DFT results

Crystal; Space group; Case; Method; Remark; Result
α-aluminum(III) oxide; -; Feᵢ, charge -1, spin 1/2, about C1 symmetry, nucleus: Al with 4 O at 1.78 to 2.20 Å and 1 Fe at 2.14 Å, 2.14 Å from the atom with the most spin; HSE06; this charge is never the stable one; "quadrupole coupling eQVzz/h of ²⁷Al -19.5 MHz; field-gradient asymmetry η 0.56; net spin on the atom (in its Voronoi cell) -0.079 electrons; net s spin on the atom (in its PAW sphere) -0.032 electrons; net p spin on the atom (in its PAW sphere) -0.023 electrons; net d spin on the atom (in its PAW sphere) -0.004 electrons"
wurtzite AlN; P63mc; C on N's site next to a vacancy of N, charge -1, spin 1/2, about Cs symmetry, nucleus: Al with 3 N at 1.89 to 1.91 Å, 3.07 Å from the atom with the most spin; PBEsol on HSE06 geometries; -; "quadrupole coupling eQVzz/h of ²⁷Al 5.70 MHz; net spin on the atom (in its Voronoi cell) 0.152 electrons"